Formula; Space group; lab value; Method; Remark; Energy of formation [eV per atom]
B₂NSb; R3m, no. 160; -; SCAN; doubtful: it includes the strain energy of another functional's geometry; 0.76
RbO₄I; F-43m, no. 216; -; DFT-PBEsol; doubtful: it includes the strain energy of another functional's geometry; -0.50
Na₂CoAlO₄; C2/m, no. 12; -; DFT-PBE; doubtful: it includes the strain energy of another functional's geometry; -1.88
TaWMoAl; F-43m, no. 216; -; DFT-PBE; -; 0.07
In4AlSb5; I-4; -; DFT (LDA); doubtful: it includes the strain energy of another functional's geometry; -0.07
TaNbV₃Mn; R3m, no. 160; -; DFT (LDA); doubtful: it includes the strain energy of another functional's geometry; -0.16
CeO₂; P4₂/mnm, no. 136; CeO2 (cerianite, Fm-3m): formation enthalpy -1089 kJ/mol (298.15 K); MACE-MPA-0 (machine-learned potential); -; -3.51
PbMgSb4O12; P-31m; -; SevenNet-l3i5 (machine-learned potential); -; -1.57
MgSnGe2Sb4; Cm; -; DFT-PBE; doubtful: it includes the strain energy of another functional's geometry; 0.09
GeNbO3; Amm2; -; SevenNet-0 (machine-learned potential); -; -1.80
CdTe; P63/mmc; CdTe (F-43m): formation enthalpy -92.5 kJ/mol (single crystal, 298 K); DFT-r2SCAN; -; -0.38
Ge₇Si; Cm, no. 8; -; DFT-PBEsol; -; 0.02
Pb2ZrTiO6; P4mm; -; DFT (LDA); doubtful: it includes the strain energy of another functional's geometry; -2.71
K₂TaNbO₆; Fm-3m, no. 225; -; LAK; -; -2.96
CoNiGeSi; Pm; -; MS2; doubtful: it includes the strain energy of another functional's geometry; -0.36
InB₅N₂Sb₄; P3m1, no. 156; -; DFT-r2SCAN; -; 0.44